First-principles data

DFT (PBE) predicts that MgSnV2O8 (Amm2) has a density of 4.119 g/cm³, a mean distance to the nearest neighbour of 1.861 Å, a lattice constant a of 5.946 Å, a lattice constant b of 5.462 Å, a lattice constant c of 9.257 Å and a mean distance from the Sn site to its 4 nearest neighbours of 1.982 Å.
rev-vdW-DF2 gives CrTaTe4 (P2/m) a density of 7.739 g/cm³, a mean distance to the nearest neighbour of 2.726 Å, a lattice constant a of 6.424 Å, a lattice constant b of 3.731 Å, a lattice constant c of 6.655 Å and a β of the conventional cell of 90.10 °.
DFT (PBE) predicts that Mg14ZnIn (Amm2) has a density of 2.423 g/cm³, a mean distance to the nearest neighbour of 3.104 Å, a lattice constant a of 10.18 Å, a lattice constant b of 6.371 Å, a lattice constant c of 11.00 Å and a mean distance from the In site to its 12 nearest neighbours of 3.147 Å.
PBE+D3(BJ) predicts that Nb4SSe7 (P3m1) has a density of 6.324 g/cm³, a mean distance to the nearest neighbour of 2.573 Å, a lattice constant a of 3.407 Å, a lattice constant c of 24.98 Å and a mean distance from the Nb site to its 6 nearest neighbours of 2.579 Å.
DFT (PBEsol) predicts that KInSn (F-43m) has a density of 4.651 g/cm³, a mean distance to the nearest neighbour of 3.162 Å, a lattice constant a of 7.302 Å and a mean distance from the K site to its 4 nearest neighbours of 3.162 Å.
DFT (PBEsol) predicts that MoNbN2 (P4/mmm) has a density of 8.833 g/cm³, a mean distance to the nearest neighbour of 2.159 Å, a lattice constant a of 3.073 Å, a lattice constant c of 4.317 Å and a mean distance from the Mo site to its 6 nearest neighbours of 2.168 Å.
r2SCAN meta-GGA predicts that BaSrSnTiO6 (Pmmm) has a density of 6.186 g/cm³, a mean distance to the nearest neighbour of 2.155 Å, a lattice constant a of 4.037 Å, a lattice constant b of 5.684 Å, a lattice constant c of 5.703 Å and a mean distance from the Sn site to its 6 nearest neighbours of 2.047 Å.
DFT (PBE) gives HfZrTaO6 (P-3m1) (P-3m1 order with 33% unlike pairs) a density of 9.299 g/cm³, a mean distance to the nearest neighbour of 2.177 Å, a lattice constant a of 3.579 Å and a lattice constant c of 17.60 Å.